Computed values

We ran r2SCAN+rVV10 on the reaction [C4H9S]* + Si(OH)(OtBu)3 → OH* + [C4H9S]Si(OtBu)3 (Si(OH)(OtBu)3 = tris(tert-butoxy)(hydroxy)silane) at a full inhibitor layer of butanethiol (bound by BuSH → C4H9S* + ½ H2; 5.9 per nm²) on bare Mo(110) (1.54 nm² cell) (remark: not checked against measurements; a surface atom is drawn up, over an unknown barrier; an inhibitor lifts off the surface, over an unknown barrier; from a constrained structure, not a true saddle) and found that its transition-state energy relative to the separated reactants is 8.52 eV and its ΔE‡ (from the adsorbed state) is 9.17 eV. When the reaction O-H* + GeCl4 → O-GeCl3* + HCl on a-HfO2 (6.7 OH/nm²) (1.19 nm² supercell, gas pressure 10 Pa) is calculated with transition-state theory on ωB97M-V//r2SCAN+rVV10 (remark: not checked against measurements; one patch of a glass that a learned potential made), the Arrhenius activation energy for desorption of the gaseous product at 250 °C is 0.27 eV and the log10(k_des/s⁻¹) of the gaseous product at 250 °C is 11.9. We ran transition-state theory on optB88-vdW//r2SCAN+rVV10 on the reaction AlEt3 → AlEt2* + Et* (AlEt3 = triethylaluminium) at a full inhibitor layer of aniline (bound by aniline → C6H6N* + ½ H2; 2.7 per nm²) on bare W(110) surface (1.48 nm² supercell, gas pressure 10 Pa) (remark: not checked against measurements; an unconfirmed saddle; the product can fall back, so it assumes a further step that takes 1 s; with estimated vibrations) and found that its log₁₀ of the net reaction rate per surface site (s⁻¹) at 150 °C, side reactions ignored is -24.3, its log₁₀ of the net reaction rate per surface site (s⁻¹) at 250 °C, side reactions ignored is -22.0 and its log₁₀ of the net reaction rate per surface site (s⁻¹) at 350 °C, side reactions ignored is -20.9. We ran optB88-vdW//r2SCAN+rVV10 on the reaction O-H* + WF6 → O-WF5* + HF at a full inhibitor layer of (dimethylamino)trimethylsilane (bound by SiMe3(NMe2) + H* → SiC3H9* + C2H7N; 2.7 per nm²) on a-Al2O3 (7.2 OH/nm²) (lateral cell area: 1.11 nm²) (remark: not checked against measurements; one patch of a glass that a learned potential made; the slab has a lower form) and found that its transition-state energy relative to the separated reactants is 1.01 eV, its ΔE‡ (from the adsorbed state) is 1.53 eV, its change in transition-state energy on inhibition, inhibited minus uninhibited, most favourable site on each surface is 1.63 eV, its reaction energy from the separated reactants to the adsorbed products is 0.43 eV and its ΔEr for non-interacting reactants going to non-interacting products is 0.06 eV. When the reaction Ru(EtCp)* + H2 → RuH(EtCp)* + H* (with that H on an atom that held the fragment) on amorphous TiO2 with 4.1 OH per nm² after the reaction O-H* + Ru(EtCp)(NC4H4) → O-Ru(EtCp)* + pyrrole (lateral cell area: 1.46 nm²) is calculated with optB88-vdW//r2SCAN+rVV10 (remark: not checked against measurements; one patch of a glass that a learned potential made; the path runs on past a lower product), the reaction energy from the separated reactants to the adsorbed products is 0.91 eV. When the reaction C5H9O2* + H2O → tBuCOOH + OH* at a full inhibitor layer of pivalic acid (bound by tBuCOOH → C5H9O2* + ½ H2; 3.8 per nm²) on bare Ru(0001) surface (1.57 nm² supercell, gas pressure 10 Pa) is calculated with transition-state theory on optB88-vdW//r2SCAN+rVV10 (remark: r2SCAN+rVV10 missed its lab check on layers' densities and losses; the loss may only thin the layer; with estimated vibrations), the log₁₀ of the net reaction rate per surface site (s⁻¹) at 150 °C, side reactions ignored is -5.0, the log₁₀ of the net reaction rate per surface site (s⁻¹) at 250 °C, side reactions ignored is -2.7, the log₁₀ of the net reaction rate per surface site (s⁻¹) at 350 °C, side reactions ignored is -1.1 and the log₁₀ of the net reaction rate per surface site (s⁻¹) at 450 °C, side reactions ignored is 0.0. When bis(ethylcyclopentadienyl)ruthenium adsorbed on a full inhibitor layer of imidazole (bound by imidazole → C3H3N2* + ½ H2; 3.9 per nm²), less one molecule per cell, on bare TiN(100) slab (lateral cell area: 1.78 nm²) is calculated with rev-vdW-DF2//r2SCAN+rVV10 (remark: not checked against measurements; the inhibitors move aside, over an unknown barrier), the adsorption energy for molecular (undissociated) adsorption, negative if favourable is -1.19 eV. We ran r2SCAN+rVV10 on H2 adsorbed on amorphous WO3 with 4.1 OH per nm² (a model of tungsten's native oxide), carrying the product of O-H* + RuCpEt(CO)2 → O-Ru(C5H5)(CO)2* + C2H6 (1.46 nm² cell) (remark: one patch of a glass that a learned potential made; the precursor's own reaction is doubtful) and found that its change in the cell's dipole moment on adsorption (positive if its positive end points outward) is 0.00 e Å, its ZPVE contribution to the adsorption energy is 0.07 eV and its harmonic ΔS of adsorption at 250 °C and 1 bar is -85 J/(mol K). We ran rev-vdW-DF2//r2SCAN+rVV10 on the reaction [C4H9S]* + MoCl5 → Cl* + [C4H9S]MoCl4 at a full inhibitor layer of butanethiol (bound by BuSH + OH* → C4H9S* + H2O; 5.8 per nm²), less one molecule per cell, on hydroxylated hexagonal La2O3(0001) slab with a surface OH concentration of 10.0 nm⁻² (lateral cell area: 1.20 nm²) (remark: not checked against measurements; other bonds change too; the slab has a lower form; the surface has many forms, and lower ones may exist) and found that its ΔEr for non-interacting reactants going to non-interacting products is -0.74 eV. When the reaction [C5H7O2]* + Ru(chd)(CO)3 → [C5H7O2]Ru(chd)(CO)2* + CO (Ru(chd)(CO)3 = tricarbonyl(1,3-cyclohexadiene)ruthenium) at a full inhibitor layer of acetylacetone (enol) (bound by Hacac → C5H7O2* + ½ H2; 2.7 per nm²), less one molecule per cell, on bare Cu(111) surface (lateral cell area: 1.48 nm²) is calculated with rev-vdW-DF2//r2SCAN+rVV10 (remark: not checked against measurements; from a constrained structure, not a true saddle), the transition-state energy relative to the separated reactants is 0.26 eV and the ΔE‡ (from the adsorbed state) is 1.03 eV. We ran optB88-vdW//r2SCAN+rVV10 on the reaction O-[C5H10F3Si]* + MoCl5 → O-MoCl4* + [C5H10F3Si]Cl at a full inhibitor layer of (dimethylamino)dimethyl(3,3,3-trifluoropropyl)silane (bound by SiMe2(C2H4CF3)(NMe2) + H* → SiC5H10F3* + C2H7N; 2.1 per nm²), less one molecule per cell, on amorphous SiO2 with 4.1 OH per nm² (1.45 nm² cell) (remark: not checked against measurements; one patch of a glass that a learned potential made; the slab has a lower form) and found that its transition-state energy relative to the separated reactants is 1.23 eV, its ΔE‡ (from the adsorbed state) is 2.27 eV, its reaction energy from the separated reactants to the adsorbed products is 0.09 eV and its ΔEr for non-interacting reactants going to non-interacting products is 0.20 eV. We ran transition-state theory on rev-vdW-DF2//r2SCAN+rVV10 on the reaction N-H* + HfCl4 → N-HfCl3* + HCl at a full inhibitor layer of pinacolborane (bound by HBpin + H* → BC6H12O2* + H2; 1.7 per nm²) on amorphous Si3N4 with 4.3 NH2 and 4.3 NH per nm² (1.16 nm² cell, gas at 10 Pa) (remark: not checked against measurements; an unconfirmed saddle; its edge-sharing tetrahedra may be unusually reactive; one patch of a glass that a learned potential made; the slab has a lower form; with estimated vibrations) and found that its Arrhenius activation energy for reaction from the adsorbed state (250 °C) is 1.16 eV, its log10 of the forward rate constant from the adsorbed state (s⁻¹) at 250 °C is 2.0, its lg(k_rev/s⁻¹), T = 250 °C is 10.0 and its log10 of the probability of reaction per gas-surface collision at 250 °C is -3.6. When the reaction O-[C3H9Si]* + Hf(NMe2)4 → O-Hf(NMe2)3* + [C3H9Si]NMe2 (Hf(NMe2)4 = tetrakis(dimethylamido)hafnium) at a full inhibitor layer of (dimethylamino)trimethylsilane (bound by SiMe3(NMe2) + H* → SiC3H9* + C2H7N; 2.3 per nm²), less one molecule per cell, on rutile SnO2(110) bearing 4.7 on-top (terminal) OH and 4.7 bridging OH per square nanometre (1.29 nm² supercell, gas pressure 10 Pa) is calculated with transition-state theory on optB88-vdW//r2SCAN+rVV10 (remark: not checked against measurements; from a constrained structure, not a true saddle; other bonds change too; sensitive to the slab's thickness; with estimated vibrations), the log10 of the forward rate constant from the adsorbed state (s⁻¹) at 250 °C is -19.5. We ran r2SCAN+rVV10 on the reaction O-H* + Ru(EtCp)(dmpd) → O-Ru(dmpd)* + EtCpH (Ru(EtCp)(dmpd) = (2,4-dimethylpentadienyl)(ethylcyclopentadienyl)ruthenium) on hydroxylated monoclinic ZrO2(-111), with 4.5 bridging OH per nm² (1.33 nm² cell) (remark: not checked against measurements) and found that its reaction energy from the separated reactants to the adsorbed products is 0.06 eV, its ΔEr for non-interacting reactants going to non-interacting products is 1.73 eV and its gaseous product desorption energy is 1.67 eV. When the reaction [C6H6N]* + MoCl5 → Cl* + [C6H6N]MoCl4 at a full inhibitor layer of aniline (bound by aniline + OH* → C6H6N* + H2O; 3.8 per nm²) on non-crystalline RuO2 skin on Ru(0001) carrying 3.8 OH groups per nm² (native oxide of ruthenium, modelled) (1.57 nm² supercell, gas pressure 10 Pa) is calculated with transition-state theory on r2SCAN+rVV10 (remark: not checked against measurements; a structure isn't fully relaxed; from a constrained structure, not a true saddle; its electronic state is in doubt; one patch of a glass that a learned potential made; the adsorbed precursor is ionized, so this holds only at about one per cell; with estimated vibrations), the log₁₀ of the net reaction rate per surface site (s⁻¹) at 250 °C, side reactions ignored is -2.8, the log₁₀ of the net reaction rate per surface site (s⁻¹) at 400 °C, side reactions ignored is -2.7 and the log₁₀ of the net reaction rate per surface site (s⁻¹) at 550 °C, side reactions ignored is -2.5. When tricarbonyl(trimethylenemethane)ruthenium adsorbed on a full inhibitor layer of butylphosphonic acid (bound by BuPO3H2 + OH* → PC4H10O3* + H2O; 4.7 per nm²) on a-Ta2O5 (4.7 OH/nm²) (lateral cell area: 1.27 nm²) is calculated with HSE06-D3(BJ)//r2SCAN+rVV10 (remark: not checked against measurements; one patch of a glass that a learned potential made; the slab has a lower form), the adsorption energy for molecular (undissociated) adsorption, negative if favourable is -0.51 eV. We ran transition-state theory on rev-vdW-DF2//r2SCAN+rVV10 on the reaction O-H* + HfCl4 → O-HfCl3* + HCl at a full inhibitor layer of bis(dimethylamino)dimethylsilane (bound by SiMe2(NMe2)2 + H* → SiC4H12N* + C2H7N; 1.4 per nm²), less one molecule per cell, on Cu2O(100) with 5.6 bridging OH/nm² (model of native copper oxide) (1.43 nm² supercell, gas pressure 10 Pa) (remark: not checked against measurements; from a constrained structure, not a true saddle; the true top may be higher; with estimated vibrations) and found that its Arrhenius activation energy for reaction from the adsorbed state (250 °C) is 0.59 eV, its log10 of the forward rate constant from the adsorbed state (s⁻¹) at 250 °C is 7.4 and its log10 of the probability of reaction per gas-surface collision at 250 °C is 0.0. We ran transition-state theory on HSE06-D3(BJ)//r2SCAN+rVV10 on the reaction Ge-H* + MoOCl4 → Ge-Cl* + MoHOCl3 on Si0.5Ge0.5(100)(2×1) at 1 ML H coverage (one H on each dimer atom) (1.22 nm² supercell, gas pressure 10 Pa) (remark: r2SCAN+rVV10 missed its lab check on sticking probabilities; an electron probably moves on adsorption; its electronic state is in doubt; one random arrangement of the alloy; with estimated vibrations) and found that its log10 of the forward rate constant from the adsorbed state (s⁻¹) at 250 °C is 4.8. When the initial uptake of bis(cyclopentadienyl)ruthenium with no inhibitor on Si0.5Ge0.5(100)-(2×1) with one H on each dimer atom versus amorphous SiO2 with 4.1 OH per nm² (partial pressure of the precursor: 10 Pa) is calculated with transition-state theory on HSE06-D3(BJ)//r2SCAN+rVV10 (no better than guessing on published processes) (remark: r2SCAN+rVV10 missed its lab check on sticking probabilities; first steps on ideal surfaces, not a film's selectivity; one patch of a glass that a learned potential made; the slab has a lower form; this approach missed its lab check on selectivity), the log₁₀ of the ratio of uptake rates, H-terminated SiGe to SiO2, at 150 °C is 0.9, the log₁₀ of the ratio of uptake rates, H-terminated SiGe to SiO2, at 250 °C is -0.1 and the log₁₀ of the ratio of uptake rates, H-terminated SiGe to SiO2, at 350 °C is -0.6. When the reaction N-H* + HfCp(NMe2)3 → N-Hf(C5H5)(NMe2)2* + HNMe2 (HfCp(NMe2)3 = (cyclopentadienyl)tris(dimethylamido)hafnium) on Si(100)-(2×1), with one NH2 and one H on each dimer, and every NH2 on the same side of the row (1.18 nm² cell, gas at 10 Pa) is calculated with transition-state theory on rev-vdW-DF2//r2SCAN+rVV10 (remark: this method missed its lab check on sticking probabilities), the Arrhenius activation energy for reaction from the adsorbed state (250 °C) is 0.47 eV, the log10 of the forward rate constant from the adsorbed state (s⁻¹) at 250 °C is 5.9, the lg(k_rev/s⁻¹), T = 250 °C is 9.1 and the log10 of the probability of reaction per gas-surface collision at 250 °C is -8.1. When MoO2Cl2 adsorbed on a full inhibitor layer of aniline (bound by aniline → C6H6N* + H*; 2.7 per nm²), less one molecule per cell, on bare NiSi(010) slab cut from the Pnma cell with b as its shortest edge (lateral cell area: 1.13 nm²) is calculated with transition-state theory on optB88-vdW//r2SCAN+rVV10 (remark: not checked against measurements; the slab has a lower form; with estimated vibrations), the Arrhenius activation energy of molecular desorption at 400 °C is 2.45 eV, the base-10 logarithm of the rate constant for desorption of the intact molecule in s⁻¹ at 250 °C is -5.4, the base-10 logarithm of the rate constant for desorption of the intact molecule in s⁻¹ at 400 °C is -0.1 and the base-10 logarithm of the rate constant for desorption of the intact molecule in s⁻¹ at 550 °C is 3.2.